Calculated properties

Wulff shape of non-polar orthorhombic (Pbcn) HfO2, bare, built from the faces (001), (010), (011), (100), (101), (110), (111)
functional: r2SCAN+rVV10
remark: not checked against measurements
area share of the (101) faces: 4 %